formula & space group & case & method & remark & result \\
\hline
beta-Si3N4 & - & B-for-Si substitution complexed with a vacancy on the N sublattice, on the N site with 3 Si neighbours at a mean 1.73 Å, net spin 0 μB at charge 0 and 1 μB at charge -1 & HSE & one charge is never the lowest (negative U); such values missed their lab check & emission width at 0 K (hole capture at charge -1) 0.55 eV \\
InGaZnO4 & P2/m, #10 & N-for-O substitution complexed with a Zn-on-Ga antisite, with its cations ordered, on the O site with 2 Ga + 2 Zn neighbours at a mean 1.99 Å, net spin 2 μB at charge +2 and 1 μB at charge +1, in a metastable form at charge +1 & HISS & one charge is never the lowest (negative U); such values missed their lab check & emission width at 0 K (hole capture at charge +1) 0.53 eV \\
4H-SiC & - & vacancy on the Si sublattice complexed with the F interstitial, on the hexagonal site of Si, net spin 1 μB at charge 0 and 2 μB at charge -1 & DD-r2SCAN & the spin is unsure; may be a broken-symmetry spin state; such values missed their lab check & emission width at 0 K (electron capture at charge 0) 0.28 eV; emission width at 0 K (hole capture at charge -1) 0.38 eV \\
sapphire (Al2O3) & - & C-for-O substitution, net spin 0 μB at charge +4 and 1 μB at charge +3 & HISS & it has rearranged away from the named sites; the same atoms are lower as another defect; an unsure charge correction; such values missed their lab check & emission width at 0 K (electron capture at charge +4) 0.89 eV \\
diamond cubic Si & - & substitutional Cd dopant, net spin 2 μB at charge 0 and 1 μB at charge -1 & r²SCAN & the spin is unsure; such values missed their lab check & emission width at 0 K (hole capture at charge -1) 0.07 eV \\
diamond (C) & - & Be–vacancy pair, net spin 1 μB at charge -1 and 2 μB at charge -2 & HSE & such values missed their lab check & emission width at 0 K (electron capture at charge -1) 0.21 eV; emission width at 0 K (hole capture at charge -2) 0.10 eV \\
tetragonal rutile SnO2 & - & Bi-for-Sn substitution, net spin 1 μB at charge 0 and 0 μB at charge -1 & DD-r2SCAN & such values missed their lab check & emission width at 0 K (hole capture at charge -1) 0.53 eV \\
cubic Y2O3 & - & Ge-for-Y substitution, on the Y site with 6 O neighbours at a mean 2.28 Å, net spin 0 μB at charge -1 and 1 μB at charge -2, in a metastable form at charge -1 & r²SCAN & one vibration describes it poorly; the host also self-traps holes; such values missed their lab check & emission width at 0 K (hole capture at charge -2) 0.42 eV \\
monoclinic HfO2 & P2_1/c, #14 & Mg-for-Hf substitution complexed with a vacancy on the O sublattice, on the O site with 4 Hf neighbours at a mean 2.20 Å, net spin 1 μB at charge -1 and 0 μB at charge -2, in a metastable form at charge -1 & r²SCAN & the host also self-traps holes; such values missed their lab check & emission width at 0 K (hole capture at charge -2) 0.48 eV \\
beta-Ga2O3 & C2/m, #12 & Mo-for-Ga substitution, on the Ga site with 6 O neighbours at a mean 2.00 Å, net spin 0 μB at charge +3 and 1 μB at charge +2, in a metastable form at charge +3 & HSE & such values missed their lab check & emission width at 0 K (electron capture at charge +3) 0.53 eV \\